Compound  Space group  Case  Functional  Result
In8GaSn6  R-3, rhombohedral  -  LDA  density of states within about 0.4 eV of the Fermi level 0.471 states/eV per atom
Heusler Co2MnGa  Fm-3m, cubic  Cd_Mn, 1 out of 8  PBEsol  density of states within about 0.4 eV of the Fermi level 0.780 states/eV per atom; spin polarisation near the Fermi level 43.05 %; largest spin moment on one atom 2.748 μB